crystal & space group & system & method & remark & calculated bandgap energy [eV] & experimental value \\
\hline
SrAu$_{3}$Sn$_{3}$ (010) surface & Pmmn & 11.2 Å film & HSEsol & - & 0.0 & - \\
Au$_{5}$Cu$_{4}$Ga$_{2}$ (100) surface & C2/m & 12.8 Å film & HSE06 & - & 0.0 & - \\
YAgAl (11$\bar{2}$0) surface & P$\bar{6}$m2 & 6.9 Å film & HSE06 & - & 0.0 & - \\
ThCd$_{2}$ (11$\bar{2}$0) surface & P6/mmm & 12.5 Å film & HSE06 & - & 0.0 & - \\
BiSBr & P2$_{1}$/m & - & HSE06+D3 & - & 2.2 & BiSBr (Pnma): optical gap = 1.96 eV (optical absorption) \\
CsLiI2 & P4/nmm & - & HISS & - & 4.8 & - \\
Sc2GeO5 & C2/c & - & HSE06 & - & 6.2 & - \\
Pd$_{8}$Al (001) surface & I4/mmm & 5.8 Å film & vdW-DF & - & 0.0 & - \\
Zr$_{2}$Ta$_{2}$MoC$_{5}$ (010) surface & Imm2 & 4.5 Å film & r2SCAN & - & 0.0 & - \\
Lu$_{3}$Sc$_{3}$Al$_{2}$N & Fmm2 & - & r2SCAN & - & 0.0 & - \\
CaMgGe (100) surface & Pnma & 11.1 Å film & HSE06 & - & 0.4 & - \\
CuHg$_{2}$AlSe$_{4}$ & I$\bar{4}$ & - & HSE06 & - & 0.9 & - \\
PtCu$_{3}$Zn & C2/m & - & HSE06 & - & 0.0 & - \\
AlGaSeSTe & Cc & - & r2SCAN & - & 2.3 & - \\
TiCo$_{2}$Al & Imm2 & - & HSE06 & - & 0.0 & - \\
Nb$_{6}$VPd (100) surface & I4/mmm & 11.4 Å film & HSE06 & - & 0.0 & - \\
Y$_{4}$Al$_{3}$FeI$_{4}$ & Cm & - & rev-vdW-DF2 & - & 0.0 & - \\
ordered MgGa$_{0.5}$Al$_{1.5}$O$_{4}$ & R3m & - & RS-DDH & - & 6.7 & - \\
SrMgPdSi$_{2}$ (100) surface & I$\bar{4}$m2 & 4.2 Å film & HSE06 & - & 0.0 & - \\
Nb$_{2}$BAs & P6$_{3}$/mmc & - & v2-sregTM & - & 0.0 & - \\
Co$_{2}$PtNi$_{3}$ & Amm2 & - & HSEsol & - & 0.0 & - \\
HfTiN (001) surface & C2/m & 19.4 Å film & HSE06 & - & 0.0 & - \\
VTeSe$_{4}$ & P$\bar{1}$ & - & rVV10 & - & 0.0 & - \\
BaPdSeS & P2$_{1}$/m & - & ωB97X & - & 5.6 & - \\
Ni6AlCu & C2/m & - & PBEsol & doubtful: it relaxed to a cell whose proportions differ from the given one's by over 8% & 0.0 & - \\
YHf$_{5}$N$_{6}$ (010) surface & C2/m & 14.5 Å film & HSE06 & - & 0.0 & - \\
Co$_{3}$Cu$_{5}$ & Fmmm & - & rMS-RPBEl & - & 0.0 & - \\
Ag$_{2}$S$_{3}$ (100) surface & Fdd2 & 12.0 Å film & HSE06 & - & 2.0 & - \\
Ca$_{2}$PtAu (100) surface & P2$_{1}$/m & 10.8 Å film & SCAN+rVV10 & - & 0.0 & - \\
Ni$_{8}$ZnSi$_{2}$ (001) surface & Immm & 5.3 Å film & LDA & - & 0.0 & - \\
Hf$_{2}$TiS$_{2}$Se$_{4}$ & P$\bar{1}$ & - & BEEF-vdW & - & 0.2 & - \\
Tl$_{2}$In$_{2}$ZrTe$_{4}$ & P$\bar{1}$ & - & WC & doubtful: the gap is so narrow that the bands may be crossed or inverted & 0.1 & - \\